r²SCAN run on Sc4CuZn2Al (R-3m, no. 166) finished: mean atomic volume = 18.3 Å^3/atom